DFT (r2SCAN) predicts that Ga$_3$Sc$_4$N$_7$ [R-3m] has a density of 5.487 g/cm³, a mean distance to the nearest neighbour of 2.185 Å, a lattice constant a of 3.107 Å, a lattice constant c of 52.88 Å and a mean distance from the Ga site to its 6 nearest neighbours of 2.156 Å.

DFT (r2SCAN) predicts that CoBa$_3$N$_2$O [P4/mmm] has a density of 5.609 g/cm³, a mean distance to the nearest neighbour of 2.311 Å, a lattice constant a of 4.062 Å, a lattice constant c of 9.241 Å and a mean distance from the Co site to its 2 nearest neighbours of 1.769 Å.

hybrid DFT (HSE06) gives LuInSe2 [R3m] a density of 6.656 g/cm³, a mean distance to the nearest neighbour of 2.935 Å, a lattice constant a of 4.051 Å, a lattice constant c of 23.58 Å and a mean distance from the Lu site to its 6 nearest neighbours of 2.825 Å.

DFT (r2SCAN) predicts that W$_2$TiC$_2$ [Immm] has a density of 12.44 g/cm³, a mean distance to the nearest neighbour of 2.109 Å, a lattice constant a of 3.017 Å, a lattice constant b of 4.282 Å, a lattice constant c of 9.083 Å and a mean distance from the W site to its 4 nearest neighbours of 2.124 Å.

hybrid DFT (HSE06) gives CsKPtH2 [R3m] a density of 4.165 g/cm³, a mean distance to the nearest neighbour of 2.151 Å, a lattice constant a of 5.336 Å, a lattice constant c of 17.91 Å and a mean distance from the K site to its 7 nearest neighbours of 3.187 Å.

DFT (r2SCAN) gives Ti4GeC2S [P-6m2] a density of 5.151 g/cm³, a mean distance to the nearest neighbour of 2.257 Å, a lattice constant a of 3.144 Å, a lattice constant c of 12.06 Å and a mean distance from the Ti site to its 3 nearest neighbours of 2.140 Å.

DFT (r2SCAN) predicts that HgCd$_2$MgS$_4$ [I-42m] has a density of 4.836 g/cm³, a mean distance to the nearest neighbour of 2.488 Å, a lattice constant a of 5.826 Å, a lattice constant c of 11.69 Å and a mean distance from the S site to its 4 nearest neighbours of 2.527 Å.

DFT (r2SCAN) gives Bi$_2$CaSrO$_6$ [R3] a density of 6.986 g/cm³, a mean distance to the nearest neighbour of 2.185 Å, a lattice constant a of 6.027 Å, a lattice constant c of 14.54 Å, a mean distance from Ca to its 6 nearest neighbours of 2.322 Å and a mean distance from Sr to its 6 nearest neighbours of 2.616 Å.